{"compound": "Ge2NiRu", "space_group": "P21/m, monoclinic", "method": "HSE06", "atomic volume [Å3/atom]": 13.5}
{"compound": "B3ReU", "space_group": "P63/mmc, hexagonal", "system": "under biaxial strain of +3.6% in the (0001) plane, other dimensions fixed", "method": "PBEsol", "D(E) averaged from about 0.2 eV below to about 0.2 eV above E_F [states/eV per atom]": 0.843, "energy relative to the unstrained structure [meV atom⁻¹]": 60.03, "mean in-plane stress σ_∥ (positive = tensile) [GPa]": 21.94}